DFT results

DFT (LDA) gives As3Be3H3MgZn2 (R3, no. 146) (remark: doubtful: it includes the strain energy of another functional's geometry) an energy of mixing from MgBeAsH and ZnBeAsH in the P3m1 structure of 5.402 meV/atom.

PET-OMat-S (machine-learned potential) predicts that As3Be3H3Mg2Zn (R3, no. 146) (remark: doubtful: the cell and its end members may not have kept one structure) has an energy of mixing from MgBeAsH and ZnBeAsH in the P3m1 structure of 1.915 meV/atom.